Computed values

Compound  Symmetry  Case  Functional  E_surf [J/m^2]
Ga3InSe4  P63mc  (0001) facet  DFT-r2SCAN  0.03